Simulation summary

monoclinic Cu₄Sr₃BaO₈ [No. 8] by DFT-r2SCAN (remark: doubtful: it includes the strain energy of another functional's geometry) -> E_mix (ref. SrCuO₂ and BaCuO₂, both Cmcm) 12.74 meV atom⁻¹